Computed values

Within TPSS, calcite-type indium orthoborate (space group R-3c, rhombohedral) is found to have a hole effective mass (harmonic mean over directions) of 1.563 m_0. Within r2SCAN, tetragonal GaGeKO4 (space group I-4, tetragonal) (remark: doubtful) is found to have a hole effective mass (harmonic mean over directions) of 3.419 m_0. Within mBJ, Sr3V2O8 (space group R-3m) (+3% biaxial strain in the (0001) plane) (remark: doubtful) is found to have a hole effective mass (harmonic mean over directions) of 2.748 m_0. Within r2SCAN, triclinic Ba2HIO (space group P-1, triclinic) (57% unlike-species pairs, P-1 ordering) is found to have a hole effective mass (harmonic mean over directions) of 3.351 m_0 and a ΔE vs. C2/m order of 1.100 meV per atom. rhombohedral Ge3Se2SnTe2 (space group R3m, rhombohedral) was studied in rev-vdW-DF2 (remark: doubtful), where its hole effective mass (harmonic mean over directions) equals 0.195 m_0. Within WC, double perovskite GeLa2MgO6 (-3% (0001) biaxial strain) (remark: doubtful) is found to have a hole effective mass (harmonic mean over directions) of 1.649 m_0. orthorhombic Cu3InSrTe4 (space group Ama2, orthorhombic) was studied in PBEsol, where its hole effective mass (harmonic mean over directions) equals 0.154 m_0. Within r²SCAN-L, hexagonal CaCdHP (space group P6_3mc, hexagonal) (-1% (0001) biaxial strain) is found to have a hole effective mass (harmonic mean over directions) of 0.579 m_0, an energy relative to the unstrained structure of 1.161 meV per atom and a mean in-plane stress σ_∥ (positive = tensile) of -1.137 GPa. Within r2SCAN, rhombohedral Cr2KO8RbSr (space group R3m, rhombohedral) (remark: doubtful) is found to have a hole effective mass (harmonic mean over directions) of 2.782 m_0. tetragonal AGS (+3.6% (100) biaxial strain) was studied in vdW-DF-C09, where its hole effective mass (harmonic mean over directions) equals 0.371 m_0, its energy relative to the unstrained structure equals 8.494 meV per atom and its mean in-plane stress σ_∥ (positive = tensile) equals 1.750 GPa. Within rVV10, triclinic BSSe (space group P-1, triclinic) is found to have a hole effective mass (harmonic mean over directions) of 0.732 m_0, a shear modulus (VRH average) of 10.00 GPa, an E_VRH of 25.15 GPa and a Poisson's ratio (Hill) of 0.258. Experimentally, HgSe (zinc blende, F-43m) at ambient pressure has a hole mass of 0.78 m_e. Within LDA, cinnabar-type mercuric selenide (external pressure of 0.5 GPa) is found to have a hole effective mass (harmonic mean over directions) of 0.721 m_0.